Computed values

low-density non-crystalline InGaZnO4 (mass density 5.24 g/cm³), Zn atom (bonded to 4 O; 3.37 Å from the defect) at an O vacancy holding one H (charge +1; as H on metal; the missing O was bonded to 2 Ga and 1 Zn; nearest metals Ga at 1.7 Å, Ga at 1.8 Å, Zn at 3.4 Å, Ga at 3.9 Å and In at 3.9 Å) by LAK on r2SCAN geometries (remark: such values missed their lab check; a learned potential made the glass) → ⁶⁷Zn C_Q 22.9 MHz